First-principles data

With r2SCAN + transition-state theory, we obtain for H_i in amorphous InGaZnO₄ with a low mass density of 5.24 g/cm³ (168-atom supercell, sample 8) (remark: a learned potential made the glass; the activation energy is too high, to judge by measurements) an activation energy of the defect's diffusivity (charge +1, 100 to 400 °C) of 1.49 eV and a log10 of the diffusivity's Arrhenius prefactor in cm²/s (charge +1, 100 to 400 °C) of -1.9.